crystal, symmetry, case, functional, remark, ²⁹Si isotropic hyperfine coupling constant [MHz], ²⁹Si dipolar hyperfine coupling T (A∥ = a_iso + 2T) [MHz]
4H-SiC, -, "B_Si–Mg_Si complex, 4H polytype, charge -2, spin 1/2, on the quasi-cubic site of Si and the quasi-cubic site of Si, about C1 symmetry, nucleus: Si with 4 C at 1.87 to 1.91 Å, 1.88 Å from the atom with the most spin", HSE06, the isotropic part lacks core polarization, 30.1, 1.01
diamond cubic Si, Fd-3m, "Bi on Si's site next to interstitial N, charge +1, spin 1/2, about Cs symmetry, nucleus: Si with 4 Si at 2.34 to 2.36 Å, 3.73 Å from the atom with the most spin, mean of 2 alike", HSE06, sensitive to the k-mesh; the isotropic part lacks core polarization, -21.9, -3.33